CuMn2(PO4)2 [P-1] was studied in r2SCAN+U shifted to the HSE06 gap, where its static index of refraction (electronic only) equals 1.78, its optical dielectric constant equals 3.18, its refractive index at 589 nm equals 1.86, its long-wavelength birefringence equals 0.193, its refractive-index anisotropy at 589 nm equals 0.293 and its Abbe number Vd equals 7.9.
SrS3 [P-421m] was studied in r2SCAN shifted to the HSE06 gap, where its static index of refraction (electronic only) equals 2.41, its optical dielectric constant equals 5.80, its refractive index at 589 nm equals 2.54, its long-wavelength birefringence equals 0.155, its refractive-index anisotropy at 589 nm equals 0.191 and its direct optical absorption onset E_onset at 1 μm⁻¹ equals 2.82 eV.
Within r2SCAN+rVV10 shifted to the HSE06 gap, Rb3SmCl6 [P21/c] is found to have a static index of refraction (electronic only) of 1.61, an optical dielectric constant of 2.59, a refractive index at 589 nm of 1.63, a long-wavelength birefringence of 0.006, a refractive-index anisotropy at 589 nm of 0.006 and an Abbe number Vd of 45.
TlEuW2O8 [C2/c] was studied in r2SCAN shifted to the HSE06 gap, where its static index of refraction (electronic only) equals 2.14, its optical dielectric constant equals 4.59, its refractive index at 589 nm equals 2.22, its long-wavelength birefringence equals 0.079, its refractive-index anisotropy at 589 nm equals 0.108 and its direct optical absorption onset E_onset at 1 μm⁻¹ equals 2.77 eV.
hafnium oxysulfate (HfO(SO4)) [C2/c] was studied in r2SCAN shifted to the HSE06 gap, where its static index of refraction (electronic only) equals 1.73, its optical dielectric constant equals 3.00, its refractive index at 589 nm equals 1.75, its long-wavelength birefringence equals 0.094, its refractive-index anisotropy at 589 nm equals 0.102 and its Abbe number Vd equals 53.
Within r2SCAN+U shifted to the HSE06 gap, TaVO4 [P2/c] is found to have a static index of refraction (electronic only) of 2.19, an optical dielectric constant of 4.81, a refractive index at 589 nm of 2.26, a long-wavelength birefringence of 0.067, a refractive-index anisotropy at 589 nm of 0.084 and an Abbe number Vd of 23.
sodium yttrium oxide (NaYO2) [R-3m] was studied in r2SCAN shifted to the HSE06 gap, where its static index of refraction (electronic only) equals 1.81, its optical dielectric constant equals 3.26, its refractive index at 589 nm equals 1.83, its long-wavelength birefringence equals 0.087, its refractive-index anisotropy at 589 nm equals 0.093 and its Abbe number Vd equals 41.
silver(II) hexafluoroantimonate (AgSb2F12) [P-1] was studied in r2SCAN+rVV10 shifted to the HSE06 gap, where its static index of refraction (electronic only) equals 1.54, its optical dielectric constant equals 2.36, its refractive index at 589 nm equals 1.56, its long-wavelength birefringence equals 0.085, its refractive-index anisotropy at 589 nm equals 0.104 and its Abbe number Vd equals 28.